compound  symmetry  method  shear modulus G [GPa]  modulus of elasticity in tension [GPa]
LiTiVO4  P43, No. 78  r2SCAN+U  73  185
ScAl2CON  R-3m, No. 166  r2SCAN  135  327
Rb2Sn3O7  Pnma, No. 62  r2SCAN+rVV10  47  122
Bi4TeSe2  R-3m  r2SCAN+D4  19  49
Ca3Bi2O  Cmcm, No. 63  r2SCAN+rVV10  26  66
PtSn7W8O32  C2  r2SCAN  42  108
NiAuIn2  Fm-3m, No. 225  r2SCAN+rVV10  12  36
Mg2Sn2Sb3P  C2, No. 5  r2SCAN+rVV10  20  53
LuOsB2  Pnma, No. 62  r2SCAN  142  354
Nb11Ga4  P2/m  PBEsol  74  194
Sr7Mg16RhP16  Cm, No. 8  PBEsol  35  86
ScTi5N4  C2/m, No. 12  r2SCAN  134  330